orthorhombic TaAg₂ (Cmcm) / DFT (PBEsol) / electronic DOS in a window of about ±0.4 eV centered on the Fermi energy 0.650 states/eV per atom / Hill shear modulus 49.31 GPa / isotropic Young's modulus in the Voigt–Reuss–Hill (VRH) scheme 134.3 GPa / highest phonon frequency at q = 0 for the cell used in the calculation 184.9 cm^-1 / Hill-averaged Poisson ratio 0.362 / polycrystalline longitudinal elastic wave velocity vl 4.176 km s⁻¹
tetragonal WMoPt₄ (P4/mmm) / r2SCAN meta-GGA / electronic DOS in a window of about ±0.4 eV centered on the Fermi energy 0.667 states/eV per atom
tetragonal La₂NiZnC (P4/mmm) / SCAN+rVV10 / electronic DOS in a window of about ±0.4 eV centered on the Fermi energy 0.759 states/eV per atom
monoclinic La₂GaGe₃ (C2) / r2SCAN meta-GGA / electronic DOS in a window of about ±0.4 eV centered on the Fermi energy 0.403 states/eV per atom / highest phonon frequency at q = 0 for the cell used in the calculation 251.0 cm^-1
monoclinic MoPt₅ (P2/m) / r2SCAN meta-GGA / electronic DOS in a window of about ±0.4 eV centered on the Fermi energy 1.014 states/eV per atom / highest phonon frequency at q = 0 for the cell used in the calculation 190.8 cm^-1
γ′-TaCo₃ / PBEsol+SOC / electronic DOS in a window of about ±0.4 eV centered on the Fermi energy 1.097 states/eV per atom
orthorhombic CaCdCu₄O₆ (Pmm2) / r2SCAN meta-GGA / electronic DOS in a window of about ±0.4 eV centered on the Fermi energy 0.282 states/eV per atom
trigonal Ga₂AlN₂As (P3m1), under 2 GPa / r2SCAN meta-GGA / electronic DOS in a window of about ±0.4 eV centered on the Fermi energy 0.100 states/eV per atom
hexagonal Be₂V (P6₃/mmc), at the lattice parameters of Be₂Mo / r²SCAN+D3(BJ)-ATM / electronic DOS in a window of about ±0.4 eV centered on the Fermi energy 0.792 states/eV per atom
Mn2Ru4Al3In3 (I4/mmm), on the lattice of Mn2Fe4Al3In3 / r2SCAN meta-GGA (remark: doubtful: two programs disagree under PBEsol) / electronic DOS in a window of about ±0.4 eV centered on the Fermi energy 0.807 states/eV per atom / maximum spin magnetic moment on a single atom 3.679 μ_B
orthorhombic Sc₂IrNi (Cmmm) / DFT (PBEsol) / electronic DOS in a window of about ±0.4 eV centered on the Fermi energy 0.543 states/eV per atom / highest phonon frequency at q = 0 for the cell used in the calculation 331.8 cm^-1
trigonal CuPdAu₇ (P312) / MS1 / electronic DOS in a window of about ±0.4 eV centered on the Fermi energy 0.318 states/eV per atom
tetragonal YPt₃P (P4mm) / r2SCAN meta-GGA / electronic DOS in a window of about ±0.4 eV centered on the Fermi energy 0.463 states/eV per atom
trigonal BaSc₃Al₈ (P3m1) / OFR2 / electronic DOS in a window of about ±0.4 eV centered on the Fermi energy 0.576 states/eV per atom
orthorhombic LiCuZn₂ (Immm) / r²SCAN+SOC / electronic DOS in a window of about ±0.4 eV centered on the Fermi energy 0.250 states/eV per atom
NiCu2 (P-3m1) / PBEsol+SOC / electronic DOS in a window of about ±0.4 eV centered on the Fermi energy 0.659 states/eV per atom
orthorhombic TaMo₂WN₄ (Amm2) / rMS-RPBEl / electronic DOS in a window of about ±0.4 eV centered on the Fermi energy 0.423 states/eV per atom / Mo₃WN₄–Ta₃WN₄ mixing energy (P6̄m2 endmembers as reference) -7.418 meV/atom
tetragonal Pd₅Sn₇ (I4mm) / DFT-LDA / electronic DOS in a window of about ±0.4 eV centered on the Fermi energy 0.396 states/eV per atom
CaPdRuGe2 (I-4m2) / rMS-RPBEl / electronic DOS in a window of about ±0.4 eV centered on the Fermi energy 0.380 states/eV per atom
tetragonal Pd₂AlGa (P4/mmm) / HSE06 hybrid DFT / electronic DOS in a window of about ±0.4 eV centered on the Fermi energy 0.266 states/eV per atom / highest phonon frequency at q = 0 for the cell used in the calculation 259.5 cm^-1
Mn2RuAl3 (P4/mmm) / DFT (PBEsol) / electronic DOS in a window of about ±0.4 eV centered on the Fermi energy 0.752 states/eV per atom / spin polarisation in the vicinity of the Fermi level -56.17 % / maximum spin magnetic moment on a single atom 2.035 μ_B
orthorhombic Ag₈CuNi (Cmmm) / HSE06 hybrid DFT / electronic DOS in a window of about ±0.4 eV centered on the Fermi energy 0.252 states/eV per atom / Ag₄Cu–Ag₄Ni mixing energy (I4/mmm endmembers as reference) -6.922 meV/atom
tetragonal Mg₂ZnY₂Mn (I4mm) / AM05 / electronic DOS in a window of about ±0.4 eV centered on the Fermi energy 0.899 states/eV per atom / spin polarisation in the vicinity of the Fermi level -19.97 % / maximum spin magnetic moment on a single atom 3.577 μ_B
monoclinic Pt₈PdAu₃ (C2/m) / r2SCAN meta-GGA / electronic DOS in a window of about ±0.4 eV centered on the Fermi energy 1.157 states/eV per atom / Hill shear modulus 45.67 GPa / isotropic Young's modulus in the Voigt–Reuss–Hill (VRH) scheme 128.4 GPa / highest phonon frequency at q = 0 for the cell used in the calculation 189.5 cm^-1 / Pt₂Pd–Pt₂Au mixing energy (I4/mmm endmembers as reference) -2.618 meV/atom / Hill-averaged Poisson ratio 0.406